DFT results

At the r²SCAN level, a neutral Mg vacancy in MgSnN2 (Pna21) (Mg-rich) shows a ΔE_f of 7.19 eV.